## Ni₈O₂₄TaTi₇ (R3), double counting: following, kelvin: 600
r²SCAN+DMFT at 600 K, paramagnetic, with an assumed rate for phonons results
remark: with mostly assumed scattering
paramagnet's resistivity at 600 K by DMFT: 1980 μΩ cm
paramagnet's Seebeck coefficient at 600 K by DMFT: -164 μV/K